DFT results

Within r2SCAN+rVV10, GdBi17As6Te17S (#1) is found to have a formation energy of -0.21 eV/atom.